DFT results

| Crystal | Space group | Case | Functional | Remark | Result |
|---|---|---|---|---|---|
| amorphous indium gallium oxide with an atomic In:Ga ratio of 1:5 | - | Ga atom (bonded to 4 O; 3.06 Å from the defect) at an O vacancy holding one H (charge -1; as H on metal; the missing O was bonded to 1 In and 2 Ga; nearest metals Ga at 1.7 Å, In at 1.8 Å, Ga at 2.2 Å, Ga at 3.2 Å and Ga at 3.3 Å) | HSE06 on r2SCAN geometries | such values missed their lab check; a learned potential made the glass; metals trap two of the electrons, and in HSE06 such forms are almost never as stable as charge +1 | C_Q(⁷¹Ga) -8.6 MHz |
| Ta2N | P-31m | K migration by the vacancy mechanism, on Ta's site, paired with a vacancy of Ta | RPBE on r2SCAN geometries | not checked against measurements; activation energies built on it missed their lab check | migration barrier within the (001) plane 4.81 eV; upper bound on the migration barrier for three-dimensional diffusion 5.09 eV; energy of the highest solute–vacancy exchange transition state above the lowest-energy solute–vacancy pair 4.24 eV |
| bare (110)-oriented RuAl surface | - | ordered monolayer of the phosphonic acid C18H39O3P (R-PO(OH)2 → RPO3H* + ½ H2, R = octadecyl), coverage 3.99 molecules nm⁻², 1 per surface cell | rev-vdW-DF2 | not checked against measurements; r2SCAN+rVV10's magnetism here may be an artefact | reaction energy per molecule relative to the uncoated surface and gas-phase molecules (negative = favorable) -3.32 eV; area-normalized reaction energy with respect to the uncoated substrate and the vapor (negative values favorable) -13.2 eV/nm²; bare-surface work function Φ_0 4.95 eV |
| ferroelectric o-phase (Pca21) Hf₀.₅Zr₀.₅O₂ (001) layer between two grounded N-terminated NbN (111) contacts | - | thickness: 8 cation planes, alloy: ordered, electrodes: NbN (B1) strained to the film, model: abrupt single-domain, P reference: cubic fluorite | PBEsol on r2SCAN+rVV10 geometries | not checked against measurements; an electrode reconstructed | out-of-plane electric field in the film (negative when opposite to the polarization) 9.4 MV/cm |
| Cl impurity at the Sigma 11 (113) symmetric tilt boundary about [11̄0] in fcc Ag | - | Ag substitutional site, 1.4 Å off the boundary plane, 1 solute/0.70 nm² | DFT-r2SCAN | this method missed its lab check | E_seg relative to a substitutional site in bulk Ag (negative if bound) -0.20 eV |
| a single Sn adatom at a close-packed step of Ir(100) | - | - | r2SCAN+rVV10 | this method missed its lab check on metal adatoms | E_ads at the step foot (vs. free atom, negative = bound) -6.154 eV |
| GaN(101̄0) slab with each top Ga terminated by a single OH and each top N by a single H | - | surface Ga atom (bonded to 3 N, and to Cl of the adsorbate; 1.7 Å below the adsorbate-free surface's top heavy atom) beside reacted SiMe3Cl (split into C3H10OSi (with OH from the slab, with no bond to the surface) and Cl (on Ga)), coverage = 1.01/nm2 | r2SCAN ΔSCF on r2SCAN+rVV10 geometries | its lab check passed, but had no case like this; its calibration, in a metal, may not carry over; other products may be lower | Ga 2p3/2 core-level binding energy (CLBE, from the surface's pre-adsorption vacuum level, aligned to one measured peak) 1122.60 eV |
| antipolar orthorhombic (Pbca) ZrO₂ co-doped with 9.38 cat.% Sc and 9.38 cat.% V | - | fully relaxed, single Zr₂₆Sc₃V₃O₆₄ SQS | r2SCAN+rVV10 | not checked against measurements | ΔE vs. Pca2_1 18.3 meV per formula unit |
| amorphous InGaZnO_x (In/Ga/Zn molar ratio 2/1/2) | - | 28 In atoms, non-defective cell, melt-quench realization 6 | LAK on r2SCAN geometries | such values missed their lab check, which had only other elements; a learned potential made the glass | mean absolute ¹¹⁵In NQCC (C_Q) over all In nuclei 187 MHz; ⟨abs(C_Q)⟩ of ¹¹⁵In over the 4 sites with 4 In–O bonds each 234 MHz; ⟨abs(C_Q)⟩ of ¹¹⁵In over the 13 sites with 5 In–O bonds each 197 MHz; ⟨abs(C_Q)⟩ of ¹¹⁵In over the 11 sites with 6 In–O bonds each 158 MHz |
| amorphous Ga-Zn oxide (Ga:Zn = 1:1) | - | Zn atom (with a share of the trapped electrons; neighbours O at 1.94, 2.01 and 2.16 Å; nearest metal Ga at 2.53 Å; 1.73 Å from the defect) at an O vacancy with one H 2.5 Å away (charge -1; as H on metal; the missing O was bonded to 1 Ga and 2 Zn; the metals nearest to the vacant site are Ga at 1.6 Å, Zn at 1.7 Å, Zn at 2.2 Å, Ga at 2.9 Å and Ga at 3.3 Å) | LAK on r2SCAN geometries | such values missed their lab check; a learned potential made the glass; metals trap two of the electrons; the sign means little, as η is near 1 | C_Q(⁶⁷Zn) 23.8 MHz; quadrupolar asymmetry parameter η_Q 0.92 |
| hydroxylated α-Al₂O₃(0001) with a bridging OH density of 15.3 nm⁻² | - | band of the Al-O stretch of OH bonded to two Al and Hf (mixed with the C-C stretch of CH3 bonded to C; one mode per cell) at the reacting site after the step O-H* + Hf(MeCp)2Me(OMe) → O-Hf(MeCp)2(OMe)* + CH4, 1.4 nm² surface cell | DFT-PBEsol | not checked against measurements; the product may have lower forms | infrared intensity I_⊥ (per cell, field perpendicular to the surface plane) 5.9 km/mol |
| silicon | - | (Ga_Si–Pt_Si) defect complex, charge 0, spin 1/2, about Cs symmetry, nucleus: Si with 4 Si at 2.35 to 2.36 Å, 5.99 Å from the atom with the most spin, mean of 2 alike | DFT-HSE06 | the isotropic part lacks core polarization | ²⁹Si principal hyperfine coupling constant (smallest in magnitude) -10.6 MHz; ²⁹Si principal hyperfine coupling constant (intermediate in magnitude) -11.0 MHz; ²⁹Si HF tensor principal value A_ii (largest in magnitude) -18.0 MHz |
| bare AlN(112̄0) surface | - | reaction Mg(C5H5)2(g) → MgC5H5* + C5H5* (dissociative adsorption; MgC5H5 goes to the N atom and C5H5 to the Al atom) at two top atoms that face each other across a trough (bare Al and bare N), 1.07 nm² supercell | r2SCAN+rVV10 | not checked against measurements; crowded by its periodic images | energy of adsorption before reaction, with negative values for bound states -1.98 eV |
| the reaction Ru(CO)4* → Ru(CO)3* + CO* on Ru/Si-terminated CsCl-type RuSi(110) precovered with 16.5 Ru per nm² | - | 0.97 nm² cell | harmonic transition-state theory on optB88-vdW//rev-vdW-DF2 | the same calculation in rev-vdW-DF2 missed its lab check on clean surfaces' barriers; the program warned about an electronic state; an adsorbed state may be short-lived; it may split as it lands; may be too fast, as any rise to the separated fragments isn't counted | log10(k_1/s⁻¹), forward step, T = 200 °C 13.0; log10(k_1/s⁻¹), forward step, T = 300 °C 12.9; log10(k_1/s⁻¹), forward step, T = 400 °C 12.9 |
| indium interstitial close to the amorphous HfO₂/amorphous InGaZn₄O₇ interface | - | on the a-HfO₂ side, 0.4 Å from interface 1, bonds to O: 4 at charge +3, 3 at charge +1 | DFT-HSE06 | one site in one model; the defect moves or rebonds away from this site | spin-only total magnetic moment of the supercell, charge state +1 0.00 Bohr magnetons; In–O bond length, the shortest bond of the In atom, in charge state +1 2.136 angstrom; IAO charge of the In atom, charge state +1 0.33 e |
| F-covered Ge(001)-2×1 | - | reaction H2(g) + F* → H* + HF(g) (exchange with a surface group; the two bonds swap partners) at a surface Ge atom, 2.56 nm² cell | transition-state theory on HSE06-D3(BJ)//r2SCAN+rVV10 | not checked against measurements | log10 of the gas-surface reaction rate in s⁻¹ per free site at a reactant gas pressure of 1 Torr and 300 °C -8.8; log10 of the gas-surface reaction rate in s⁻¹ per free site at a reactant gas pressure of 1 Torr and 400 °C -6.8; log10 of the gas-surface reaction rate in s⁻¹ per free site at a reactant gas pressure of 1 Torr and 500 °C -5.4 |